Simulation summary

PtCo$_2$Y$_5$ in #69, Zn substituting for Co, 1 out of 8; DFT-PBEsol; DOS near E$_F$ (about ±0.4 eV): 1.016 states/eV per atom